Simulation summary

Task: estimate the PBEsol result for orthorhombic magnesium zinc oxide (Mg₅ZnO₆) (Cmmm) (at 12 GPa).
Answer: longest Mg–neighbour distance in the first coordination sphere 2.076 angstrom and relative change in volume ΔV/V0 -6.148 %

Task: estimate the PBE result for orthorhombic magnesium selenate (Cmcm).
Answer: longest Mg–neighbour distance in the first coordination sphere 2.182 angstrom